Simulation summary

DFT (LDA) run on tetragonal Pb7Si (No. 115) (remark: doubtful) finished: near-Fermi-level density of states (DOS, window half-width ≈ 0.2 eV) = 0.308 states/eV per atom
r2SCAN+rVV10 run on PtRhNi (P3m1) finished: near-Fermi-level density of states (DOS, window half-width ≈ 0.2 eV) = 1.124 states/eV per atom, spin polarization near E_F = -41.29 %, maximum spin magnetic moment on a single atom = 1.091 μB
DFT-r2SCAN run on InGa3As2Bi2 (Pmm2), on the lattice of InGa3As2Sb2 finished: near-Fermi-level density of states (DOS, window half-width ≈ 0.2 eV) = 0.021 states/eV per atom
vdW-DF-C09 run on tetragonal Ti5Mo4Ir (No. 123) finished: near-Fermi-level density of states (DOS, window half-width ≈ 0.2 eV) = 1.286 states/eV per atom
MS1 run on tetragonal VCoGe2 (No. 129), +0.5% biaxial strain in the (001) plane finished: near-Fermi-level density of states (DOS, window half-width ≈ 0.2 eV) = 0.649 states/eV per atom
DFT-PBEsol run on CdMn3Se2Te2 (R3m), at 2 GPa (remark: not the ground state) finished: near-Fermi-level density of states (DOS, window half-width ≈ 0.2 eV) = 0.432 states/eV per atom, spin polarization near E_F = -44.59 %, maximum spin magnetic moment on a single atom = 4.285 μB
DFT-r2SCAN run on Mn5Ni (P-62m) finished: near-Fermi-level density of states (DOS, window half-width ≈ 0.2 eV) = 1.244 states/eV per atom, G_VRH = 110.1 GPa, aggregate Young's modulus Y (VRH) = 294.6 GPa, elastic stiffness c11 = 434.9 GPa, elastic stiffness c12 = 279.1 GPa, elastic stiffness c13 = 184.6 GPa
WC run on CuHgF5 (C2/m) finished: near-Fermi-level density of states (DOS, window half-width ≈ 0.2 eV) = 0.246 states/eV per atom, spin polarization near E_F = 31.02 %, maximum spin magnetic moment on a single atom = 0.629 μB
r2SCAN+rVV10 run on hexagonal SrAg3Al2 (No. 191) finished: near-Fermi-level density of states (DOS, window half-width ≈ 0.2 eV) = 0.449 states/eV per atom
r2SCAN+SOC run on rhombohedral KPrS2 (No. 166) finished: near-Fermi-level density of states (DOS, window half-width ≈ 0.2 eV) = 0.971 states/eV per atom, maximum spin magnetic moment on a single atom = 1.903 μB, maximum absolute site-resolved orbital moment m_orb = 0.520 μB
DFT (LDA) run on gamma-TiCu, +1.5% shear strain between [110] and [001] finished: near-Fermi-level density of states (DOS, window half-width ≈ 0.2 eV) = 0.621 states/eV per atom, average Fermi velocity = 3.817 10⁵ m/s
optB88-vdW run on TaCo (P4/nmm) finished: near-Fermi-level density of states (DOS, window half-width ≈ 0.2 eV) = 1.220 states/eV per atom, average Fermi velocity = 2.678 10⁵ m/s